First-principles data

With PBE, we obtain for vacancy-ordered double perovskite cesium zirconium iodide (111) (6.7 Å slab) an electron affinity of 3.61 eV.